When an O atom (bonded to 2 Ga at 1.80 to 1.99 Å) in a-InGaO (In:Ga = 1:2) (defect-free, quenched sample 5) is calculated with HSE06 on r2SCAN geometries (remark: such values missed their lab check; a learned potential made the glass), the oxygen-17 quadrupolar coupling C_Q is 5.82 MHz.

When an O atom (bonded to 2 In and 2 Ga; 3.97 Å from the defect) at interstitial H (charge -1; as H on metal; nearest metals Zn at 1.7 Å, Zn at 2.0 Å, In at 2.4 Å, In at 2.8 Å and Ga at 3.6 Å) in amorphous In-Ga-Zn oxide (In:Ga:Zn = 2:3:1) is calculated with HSE06 on r2SCAN geometries (remark: such values missed their lab check; a learned potential made the glass; usually not the lowest form at this charge; includes a lasting rearrangement of the glass), the oxygen-17 quadrupolar coupling C_Q is 4.13 MHz.

We ran DFT-r2SCAN on an O atom (bonded to 3 Ga at 1.82 to 2.08 Å) in amorphous phase of In-Ga-Zn-O with 1:4:1 cation stoichiometry (defect-free, quenched sample 3) (remark: such values missed their lab check; a learned potential made the glass) and found that its oxygen-17 quadrupolar coupling C_Q is 6.29 MHz and its EFG asymmetry parameter η is 0.15.

We ran HSE06 on r2SCAN geometries on an O atom (bonded to 1 In and 2 Ga; 2.22 Å from the defect) at interstitial H (charge +1; as a hydroxyl; nearest metals Ga at 2.4 Å, Ga at 2.6 Å, In at 2.8 Å, In at 3.1 Å and Zn at 3.3 Å) in low-density a-InGaZnO4 model with ρ = 5.24 g·cm⁻³ (remark: such values missed their lab check; a learned potential made the glass; includes a lasting rearrangement of the glass) and found that its oxygen-17 quadrupolar coupling C_Q is 4.47 MHz.

We ran HSE06 on r2SCAN geometries on an O atom (bonded to 1 Ga and 3 Zn at 1.88 to 2.23 Å) in amorphous phase of In-Ga-Zn-O with 1:3:2 cation stoichiometry (defect-free, quenched sample 6) (remark: such values missed their lab check; a learned potential made the glass) and found that its oxygen-17 quadrupolar coupling C_Q is 3.75 MHz.

When an O atom (bonded to 1 Ga and 2 Zn; 3.10 Å from the defect) at an O vacancy (charge +2; the missing O was bonded to 3 Ga; nearest metals Ga at 2.0 Å, Ga at 2.5 Å, Ga at 3.1 Å, Ga at 3.5 Å and Ga at 3.5 Å) in a-GaZnO (Ga:Zn = 2:1) is calculated with HSE06 on r2SCAN geometries (remark: such values missed their lab check; a learned potential made the glass), the oxygen-17 quadrupolar coupling C_Q is -4.48 MHz.

When an O atom (bonded to 4 Zn; 3.14 Å from the defect) at an O vacancy holding one H (charge +1; as H on metal; the missing O was bonded to 2 Ga and 1 Zn; nearest metals Ga at 1.8 Å, Zn at 2.1 Å, Ga at 2.8 Å, Zn at 2.9 Å and Ga at 3.2 Å) in a-GaZnO (Ga:Zn = 1:1) is calculated with DFT-r2SCAN (remark: such values missed their lab check; a learned potential made the glass), the oxygen-17 quadrupolar coupling C_Q is -3.64 MHz and the EFG asymmetry parameter η is 0.59.

When an O atom (bonded to 4 Zn at 1.94 to 2.04 Å) in a-InZnO (In:Zn = 1:2) (defect-free, quenched sample 7) is calculated with HSE06 on r2SCAN geometries (remark: such values missed their lab check; a learned potential made the glass; the sign means little, as η is near 1), the oxygen-17 quadrupolar coupling C_Q is -1.23 MHz.

We ran HSE06 on r2SCAN geometries on an O atom (bonded to 4 Zn; 3.17 Å from the defect) at an O vacancy holding one H (charge -1; as H on metal; the missing O was bonded to 1 Ga and 3 Zn; nearest metals Ga at 1.6 Å, Zn at 1.7 Å, Zn at 2.1 Å, Zn at 2.2 Å and Zn at 3.0 Å) in a-GaZnO (Ga:Zn = 1:5) (remark: such values missed their lab check; a learned potential made the glass; it may ionize in a larger cell; metals trap two of the electrons, and in HSE06 such forms are almost never as stable as charge +1) and found that its oxygen-17 quadrupolar coupling C_Q is -1.96 MHz.

When an O atom (bonded to 1 In and 2 Zn; 2.71 Å from the defect) at an O vacancy holding one H (charge -1; as H on metal; the missing O was bonded to 3 In and 1 Ga; nearest metals In at 2.0 Å, Ga at 2.1 Å, In at 2.2 Å, In at 2.2 Å and Zn at 3.3 Å) in amorphous phase of In-Ga-Zn-O with 3:1:2 cation stoichiometry is calculated with DFT-r2SCAN (remark: such values missed their lab check; a learned potential made the glass; it may ionize in a larger cell; metals trap two of the electrons, and in HSE06 such forms are almost never as stable as charge +1), the oxygen-17 quadrupolar coupling C_Q is 4.10 MHz and the EFG asymmetry parameter η is 0.47.

When an O atom (bonded to 1 In and 2 Zn; 3.46 Å from the defect) at an O vacancy with one H 2.8 Å away (charge -1; as H on metal; the missing O was bonded to 3 In; the metals nearest to the vacant site are In at 1.4 Å, Zn at 2.0 Å, Zn at 2.4 Å, In at 2.5 Å and Zn at 3.2 Å) in amorphous In-Zn oxide (In:Zn = 2:1) is calculated with HSE06 on r2SCAN geometries (remark: such values missed their lab check; a learned potential made the glass; the structure isn't a minimum in HSE06; it may ionize in a larger cell; metals trap two of the electrons, and in HSE06 such forms are almost never as stable as charge +1), the oxygen-17 quadrupolar coupling C_Q is 4.90 MHz.

We ran DFT-r2SCAN on an O atom (bonded to 4 In; 2.71 Å from the defect) at an O vacancy holding two H (charge 0; as two H on metals; the missing O was bonded to 3 In; nearest metals In at 1.8 Å, In at 2.2 Å, In at 2.3 Å, In at 3.1 Å and In at 3.3 Å) in amorphous In-Zn oxide (In:Zn = 5:1) (remark: such values missed their lab check; a learned potential made the glass; includes a lasting rearrangement of the glass) and found that its oxygen-17 quadrupolar coupling C_Q is 2.66 MHz and its EFG asymmetry parameter η is 0.85.

We ran HSE06 on r2SCAN geometries on an O atom (bonded to 3 Ga at 1.82 to 1.93 Å) (the higher in coupling of 2 such) in a-GaZnO (Ga:Zn = 5:1) (defect-free, quenched sample 3) (remark: such values missed their lab check; a learned potential made the glass) and found that its oxygen-17 quadrupolar coupling C_Q is 5.92 MHz.

We ran LAK on r2SCAN geometries on an O atom (bonded to 2 Ga and 1 Zn; to 2 Ga and 2 Zn without the defect; 3.08 Å from the defect) at an O vacancy (charge +2; the missing O was bonded to 1 Ga and 2 Zn; nearest metals Ga at 1.9 Å, Zn at 2.6 Å, Zn at 3.0 Å, Ga at 3.0 Å and Zn at 3.6 Å) in a-GaZnO (Ga:Zn = 1:2) (remark: such values missed their lab check; a learned potential made the glass) and found that its oxygen-17 quadrupolar coupling C_Q is 5.12 MHz.

We ran HSE06 on r2SCAN geometries on an O atom (neighbours Ga at 1.94 Å (which has 4 O), Zn at 2.00 Å (4 O), Zn at 2.02 Å (3 O), Zn at 2.04 Å (4 O); 2.5 Å from the defect) at an O vacancy (charge 0; the missing O was bonded to 2 In and 2 Zn; nearest metals Zn at 1.6 Å, In at 1.9 Å, In at 2.4 Å, Zn at 2.6 Å and Ga at 3.3 Å) in amorphous phase of In-Ga-Zn-O with 1:1:2 cation stoichiometry (remark: such values missed their lab check; a learned potential made the glass) and found that its oxygen-17 quadrupolar coupling C_Q is 2.48 MHz and its EFG asymmetry parameter η is 0.83.

When an O atom (bonded to 3 Ga at 1.83 to 2.00 Å) in a-InGaO (In:Ga = 1:5) (defect-free, quenched sample 5) is calculated with HSE06 on r2SCAN geometries (remark: such values missed their lab check; a learned potential made the glass), the oxygen-17 quadrupolar coupling C_Q is 5.31 MHz.

We ran HSE06 on r2SCAN geometries on an O atom (bonded to 1 In and 3 Zn at 1.89 to 2.23 Å) in amorphous phase of In-Ga-Zn-O with 1:1:4 cation stoichiometry (defect-free, quenched sample 6) (remark: such values missed their lab check; a learned potential made the glass) and found that its oxygen-17 quadrupolar coupling C_Q is -2.25 MHz.

We ran HSE06 on r2SCAN geometries on an O atom (bonded to 3 In and 1 Ga at 1.88 to 2.63 Å) in amorphous phase of In-Ga-Zn-O with 4:1:1 cation stoichiometry (defect-free, quenched sample 5) (remark: such values missed their lab check; a learned potential made the glass) and found that its oxygen-17 quadrupolar coupling C_Q is 4.62 MHz.

When an O atom (bonded to 1 In and 3 Zn at 1.98 to 2.19 Å) in amorphous In-Ga-Zn oxide (In:Ga:Zn = 5:1:6) (defect-free, quenched sample 6) is calculated with DFT-r2SCAN (remark: such values missed their lab check; a learned potential made the glass), the oxygen-17 quadrupolar coupling C_Q is 2.78 MHz and the EFG asymmetry parameter η is 0.76.

We ran HSE06 on r2SCAN geometries on an O atom (bonded to 1 In, 1 Ga and 2 Zn; to 1 In, 1 Ga and 1 Zn without the defect; 3.97 Å from the defect) at interstitial H (charge -1; as H on metal; nearest metals Ga at 1.6 Å, Zn at 2.2 Å, Zn at 2.6 Å, Ga at 3.1 Å and Ga at 3.2 Å) in amorphous phase of In-Ga-Zn-O with 1:2:1 cation stoichiometry (remark: such values missed their lab check; a learned potential made the glass; usually not the lowest form at this charge; includes a lasting rearrangement of the glass) and found that its oxygen-17 quadrupolar coupling C_Q is 4.87 MHz.

When an O atom (bonded to 1 In, 1 Ga and 1 Zn; 3.18 Å from the defect) at an O vacancy holding one H (charge -1; as H on metal; the missing O was bonded to 1 Ga and 3 Zn; nearest metals Zn at 1.5 Å, Ga at 1.7 Å, Zn at 2.0 Å, Zn at 2.3 Å and Ga at 3.4 Å) in amorphous phase of In-Ga-Zn-O with 1:3:6 cation stoichiometry is calculated with LAK on r2SCAN geometries (remark: such values missed their lab check; a learned potential made the glass; metals trap two of the electrons, and in HSE06 such forms are almost never as stable as charge +1), the oxygen-17 quadrupolar coupling C_Q is 5.08 MHz.

When an O atom (bonded to 3 In and 1 Ga; 3.15 Å from the defect) at interstitial H (charge -1; as H on metal; nearest metals In at 1.7 Å, Ga at 2.4 Å, Ga at 2.9 Å, In at 2.9 Å and In at 3.2 Å) in amorphous phase of In-Ga-Zn-O with 3:1:1 cation stoichiometry is calculated with LAK on r2SCAN geometries (remark: such values missed their lab check; a learned potential made the glass; usually not the lowest form at this charge; the sign means little, as η is near 1), the oxygen-17 quadrupolar coupling C_Q is -1.62 MHz.

We ran LAK on r2SCAN geometries on an O atom (bonded to 2 In and 2 Zn; 3.93 Å from the defect) at interstitial H (charge +1; as a hydroxyl; nearest metals Zn at 2.4 Å, Zn at 2.4 Å, Zn at 2.6 Å, In at 2.6 Å and In at 2.9 Å) in a-InZnO (In:Zn = 1:3) (remark: such values missed their lab check; a learned potential made the glass) and found that its oxygen-17 quadrupolar coupling C_Q is 2.14 MHz.

We ran HSE06 on r2SCAN geometries on an O atom (bonded to 1 In and 3 Ga at 1.89 to 2.16 Å) in a-InGaO (In:Ga = 2:1) (defect-free, quenched sample 4) (remark: such values missed their lab check; a learned potential made the glass) and found that its oxygen-17 quadrupolar coupling C_Q is 2.80 MHz.